First-principles data

## O at the coincidence interface of Ru(0001) with O-terminated α-quartz SiO2(0001), 1 solute per 0.82 nm², 13:4 surface unit cell match, twist angle 13.9°, SiO₂ strain -0.9% and -0.9%
r2SCAN results
remark: not checked against measurements; an idealized interface, with no sites tried inside the SiO2
minimum segregation energy over all sites, relative to an interstitial site in bulk Ru (negative if bound): -3.42 eV

## non-crystalline HfO₂ carrying 6.7 OH per nm² of surface, C atom (bonded to 2 O and C) of intact adsorbed EtCOOH, adsorption density 0.84 nm⁻²
r2SCAN ΔSCF on r2SCAN+rVV10 geometries results
remark: not checked against measurements; one small patch, and a learned potential made the glass
initial-state part of the C 1s shift (relative to C bonded to 2 O and C in gaseous EtCOOH): 0.73 eV

## β-Ga2O3 in C2/m, interstitial H next to interstitial O, in its lowest form at each charge
r2SCAN results
remark: not checked against measurements
lowest eigenvalue of the elastic dipole tensor in charge state +1, with the Fermi level at the VBM (positive for lattice expansion): 7.7 eV
median eigenvalue of P_ij for q = +1 and E_F = E_v (positive = lattice expansion): 11.0 eV
most positive principal value of the elastic dipole tensor for charge state +1, Fermi level pinned at the VBM (positive for an expansive defect): 19.1 eV

## non-crystalline InGaZnO₄ with 6.9 surface OH groups per square nanometer, tetrakis(dimethylamido)hafnium adsorbed on a full inhibitor layer of butanethiol (bound by BuSH + OH* → C4H9S* + H2O; 5.2 per nm²), simulation cell cross-section 1.16 nm²
optB88-vdW//r2SCAN+rVV10 results
remark: not checked against measurements; one patch of a glass that a learned potential made; the slab has a lower form
energy of molecular adsorption, with negative values meaning bound: -1.03 eV

## gas-phase reaction Si2H6 + NH3 → SiH3(NH2) + SiH4
transition-state theory on CCSD(T)//PBE0-D3(BJ) results
remark: not checked against measurements; the barrier from the reactants' complex may be much higher
decadic logarithm of the rate per molecule (s⁻¹) at T = 200 °C with 100 Pa of the co-reactant: -15.1
decadic logarithm of the rate per molecule (s⁻¹) at T = 300 °C with 100 Pa of the co-reactant: -11.9
decadic logarithm of the rate per molecule (s⁻¹) at T = 400 °C with 100 Pa of the co-reactant: -9.6

## amorphous phase of In-Ga-Zn-O with 1:1:4 cation stoichiometry, Zn atom (bonded to 4 O; 3.96 Å from the defect) at an O vacancy (charge 0; the missing O was bonded to 4 Zn; nearest metals Zn at 1.7 Å, Zn at 1.9 Å, Zn at 1.9 Å, Zn at 3.0 Å and In at 3.4 Å)
LAK on r2SCAN geometries results
remark: such values missed their lab check; a learned potential made the glass
⁶⁷Zn NQCC (C_Q): 23.5 MHz

## clean GaN(10-10), band of the N-H stretch of NH bonded to three Ga (one mode per cell) at the reacting site after the step H2O(g) → OH* + H* (at two bonded surface atoms (bare Ga and bare N)), supercell cross-section 1.3 nm²
r2SCAN+rVV10 results
remark: not checked against measurements; the product may have lower forms
IR band intensity per simulation cell (electric field along the surface normal): 4.7 km/mol

## vapor-phase elimination of atomic I from TaOI to give TaO
PBE0-D3(BJ)//ωB97X-D3(BJ) results
remark: not checked against measurements; includes a large, rough spin-orbit shift; a ground state's spin is unsure
bond dissociation energy (BDE) at 0 K: 3.15 eV

## amorphous SiO2 with 4.1 OH per nm², MoO2Br2 adsorbed on a full inhibitor layer of acetic acid (bound by AcOH + OH* → C2H3O2* + H2O; 3.4 per nm²), less one molecule per cell,, 1.45 nm² cell
transition-state theory on HSE06-D3(BJ)//r2SCAN+rVV10 results
remark: not checked against measurements; one patch of a glass that a learned potential made; the slab has a lower form; with estimated vibrations
Arrhenius activation energy E_a,des for desorption of the intact molecule, T = 400 °C: 0.91 eV
log10 of the molecular desorption rate constant in s⁻¹ at 250 °C: 8.9
log10 of the molecular desorption rate constant in s⁻¹ at 400 °C: 10.9
log10 of the molecular desorption rate constant in s⁻¹ at 550 °C: 12.1

## gas-phase dissociation Zr(NMe2)4⁺ → Zr(NMe2)3⁺ + NMe2
ωB97M-V//ωB97X-D3(BJ) results
remark: not checked against measurements
dissociation energy at 0 K: 2.16 eV

## the gas-phase dissociation C5F12⁻ (much stretched) → CF3CFCF2CF2CF3⁻ + F, parent molecule: perfluoropentane
ωB97M-V//ωB97X-D3(BJ) results
remark: not checked against measurements
dissociation energy at 0 K: 2.28 eV

## one oxygen atom introduced into the amorphous W₃₆Si₁₄N₅₀ structure, in one cell, at the most stable site, with nearby atoms Si 1.63, W 2.02, W 2.21 Å away
r2SCAN results
remark: a learned potential made the glass
QTAIM charge on O: -1.46 e
partial atomic volume Ω_O (rough estimate): 5.3 Å3
largest displacement magnitude among host atoms (on Si): 0.37 Å

## pair of neutral Se and Ir atoms in vacuum, lowest state found, referenced to the free atoms
scalar-relativistic MP2 results
remark: not checked against measurements
V(r = 0.5 Å): 3097.8 eV
V(r = 0.6 Å): 1617.2 eV
V(r = 0.7 Å): 906.2 eV
V(r = 0.8 Å): 539.8 eV
V(r = 0.9 Å): 332.4 eV
V(r = 1 Å): 206.7 eV

## the gas-phase dissociative electron attachment e⁻ + SnMe2F2 → SnMeF2⁻ + CH3
r2SCAN-D4//ωB97X-D3(BJ) results
remark: not checked against measurements
thermodynamic energy threshold E_thr at 0 K: -0.09 eV

## adsorbed WCl₅ on bare W(110), molecular adsorption, coverage 0.88 nm⁻²
rev-vdW-DF2 results
remark: at best metastable, as a reacted form is lower in r2SCAN+rVV10
minimum W–W bond length, adsorbate to surface: 2.61 Å

## Ru(0001), with a full layer of H in fcc hollows, reaction Ru(EtCp)2 → C14H17Ru* + H* (by C-H scission; Ru(EtCp)2 = bis(ethylcyclopentadienyl)ruthenium), 1.01 nm² cell
r2SCAN+rVV10 results
Bader net atomic charge of the reacting Ru at the saddle point: 0.35 e
Bader net atomic charge of the reacting C at the saddle point: -0.24 e
Bader net atomic charge of the reacting H at the saddle point: 0.03 e

## pair of neutral Li and Au atoms in vacuum, most stable electronic state found within the spin-unrestricted approach
scalar-relativistic ωB97M-V results
remark: unlike r2SCAN's
net number of unpaired spins at a separation of 0.3 Å: 0.00

## tetragonal zirconium(IV) oxide, tungsten in an interstitial position
r2SCAN results
remark: this charge state isn't settled
Q_Bader(W), q = +6: 2.96 e
Q_Bader(W), q = +5: 2.64 e
Q_Bader(W), q = +4: 2.35 e
Q_Bader(W), q = +2: 1.70 e

## zinc-blende BP in F-43m, Sn on P's site, charge -1, no free-carrier scattering, 1e20 defects/cm³
r2SCAN + T-matrix and Boltzmann transport results
remark: this method missed its lab check on dopants that give free carriers
relative reduction in κ_ph (300 K): 69 %
increase in thermal resistivity at 300 K: 4.6 m K/kW

## polar o-HfO₂ with 18.8% of the cations replaced by Sb and 4.69% of the O sites left vacant as compensation, zero stress, one Hf₂₆Sb₆O₆₁ special quasirandom structure (SQS)
HSE06 results
remark: not checked against measurements
Hill-averaged bulk modulus: 146 GPa
G_H: 80 GPa

## amorphous Al2O3 with 7.2 OH per nm², reaction W(CO)6 → W(CO)5* + CO, 1.11 nm² cell, gas at 10 Pa
transition-state theory on optB88-vdW//r2SCAN+rVV10 results
remark: r2SCAN+rVV10 missed its lab check on sticking probabilities; includes a surface proton's move; one patch of a glass that a learned potential made; other bonds change too; the slab has a lower form
E_a(from adsorbed state, 250 °C) in the Arrhenius rate law: 1.23 eV
log10[k(250 °C)/s⁻¹] for the adsorbed precursor state reacting: 1.0

## diamond (carbon), hydrogen interstitial migration, path: the lowest for long-range travel, charge -1
PBEsol results
migration energy: 2.22 eV

## pair of neutral Tl and Bi atoms in vacuum, lowest state found, referenced to the free atoms
scalar-relativistic MP2 results
remark: not checked against measurements
V(r = 1 Å): 443.7 eV
V(r = 1.1 Å): 283.3 eV

## tetragonal (P42/nmc) ZrO₂:Gd with Gd at a cation-site fraction of 6.25% and compensating V_O at an O-site fraction of 1.56%, in-plane cell vectors of the polar phase's (001) plane scaled by +1% biaxial strain, own orientation of lowest energy, one special quasi-random Zr₃₀Gd₂O₆₃ cell
r2SCAN+rVV10 results
remark: not checked against measurements
average ion-clamped dielectric constant ε_∞: 4.99

## V_O filled by one H in amorphous In-Ga-O, In:Ga = 1:5, mean value over the sites
r2SCAN results
remark: a learned potential made the glass; not checked against measurements; leaves out levels buried in the valence band, so may be too shallow; some of its traps are shallow in r2SCAN, and may ionise in a larger cell
occupied KS defect level relative to the CBM, charge state -1: -0.75 eV

## amorphous Si₃N₄ with surface densities of 4.3 NH₂ and 4.3 NH per nm², tetrakis(dimethylamido)molybdenum adsorbed on a full inhibitor layer of acetic acid (bound by AcOH + NH2* → C2H3O2* + NH3; 4.3 per nm²), less one molecule per cell,, simulation cell cross-section 1.16 nm²
r2SCAN+rVV10 results
remark: one patch of a glass that a learned potential made; the slab has a lower form
shortest distance from the molecule's N to an inhibitor's H: 2.49 Å
height of the precursor Mo atom above the topmost heavy atom of the undisturbed layer: 1.9 Å
Bader net charge of the adsorbate: 0.04 e

## cubic iridium (Ir) in Fm-3m, freestanding 1.09 nm (110) film, slab of 8 atomic layers, ordered H adlayer (9.5 atoms/nm²) on the top surface
r2SCAN results
H height above the topmost atom of the film: 1.15 Å
shortest H(ads)–Ir interatomic distance: 1.79 Å

## the gas-phase dissociation SnF4(SMe2) → SnF4 + Me2S
PBE0-D3(BJ)//ωB97X-D3(BJ) results
remark: not checked against measurements
bond dissociation energy (BDE) at 0 K: 1.03 eV

## elemental silicon (Si), carbon–germanium defect pair (Cᵢ–Ge_Si), q = -1, point group Cs
HSE06 at r2SCAN's lattice results
⟨d(C–Si)⟩ (defect C, 3 neighbors, 64-site cell, 1 k-point): 1.780 Å

## gas-phase reaction MoO₂I₂ + N₂H₄ → MoO₂(NH₂NH)I + HI
ωB97M-V//ωB97X-D3(BJ) results
remark: this method missed its lab check on activation energies
enthalpy of the singlet transition state for step 2 of 2 relative to the separated reactants at 298 K: -2.7 kJ mol⁻¹

## anti-NiAs-type rhodium monoboride
rev-vdW-DF2 results
remark: not checked against measurements
ΔG_f(200 °C), harmonic approximation: -0.406 eV per atom
ΔG_f(300 °C), harmonic approximation: -0.409 eV per atom
ΔG_f(400 °C), harmonic approximation: -0.413 eV per atom

## the product complex of the gas-phase ligand exchange InF3 + AlH(CH3)2 → InHF2 + Al(CH3)2F, singlet
ωB97X-D3(BJ) results
length of the In–F bond that is cleaved in the reaction: 2.12 Å
indium-fluorine bond order from Mayer analysis for the bond that the reaction breaks: 0.34
length of the Al–H bond that is cleaved in the reaction: 4.21 Å
aluminum-hydrogen bond order from Mayer analysis for the bond that the reaction breaks: 0.00
r_In–H (bond formed during the reaction): 1.68 Å
Mayer bond order of the In–H bond formed in the reaction: 0.97